DFT results

With HSE06 hybrid DFT, we obtain for ordered ZnSe₀.₅Te₀.₅ (P3m1) (at 0.5 GPa) a calculated band gap of 1.46 eV. When ZnSe0.5Te0.5 (alloy, F-43m) at ambient pressure is measured, the band gap is 2.3 eV. With EAM (force field), we obtain for Ti₂TaPd (P4/mmm) an incompressibility of 147 GPa. With PET-OMat-S (machine-learned potential), we obtain for zinc-blende cadmium monosulfide (+0.5% axial strain in the [001] direction) an E(ε) − E(0) of 0.079 meV per atom and a longitudinal stress in uniaxial tension (+) or compression (−) of 0.174 GPa. Calculations on Na₂GaF₅ (P4/mmm) with r²SCAN+SOC yield an E_f of -2.87 eV/atom.